Simulation summary

Formula, Symmetry, Theory, Enthalpy of formation [eV per atom], expt.
tetragonal Hf5Fe4Rh, P4/mmm, r²SCAN, -0.30, -
monoclinic Cs3PaNp2S6, C2/m, r2SCAN+rVV10, -1.86, -
trigonal YSc3C2S2, P3m1, r²SCAN, -1.51, -
monoclinic Y3Mg2Zn2, C2/m, r²SCAN, -0.22, -
orthorhombic BaMgGa2Si, Imm2, r²SCAN, -0.40, -
orthorhombic GaBi (gallium bismuthide), Fmmm, r2SCAN+rVV10, 0.17, -
hexagonal MgMn6Si6, P6/mmm, r²SCAN, -0.25, -
monoclinic CoPtSe4, C2/m, r2SCAN+rVV10, -0.38, -
β-titanium trichloride, P63/mcm, r2SCAN+U+rVV10, -1.87, TiCl3 (phase not stated): formation enthalpy -722.1 kJ/mol (298 K)
monoclinic C16H14N2OS2, C2, r2SCAN+rVV10, 0.02, -
V5MnRu6, Cmmm, r²SCAN, -0.32, -
orthorhombic K3NaO(NO2)2, Immm, r²SCAN, -1.03, -
Sc3TiGa12, P4/mmm, r²SCAN, -0.47, -
monoclinic Y4RhSnGe4, C2/m, r²SCAN, -0.92, -
orthorhombic Li2ReCl6, Pnnm, r²SCAN, -1.42, -
tetragonal K2BaSbF, P4/mmm, r2SCAN+rVV10, -1.81, -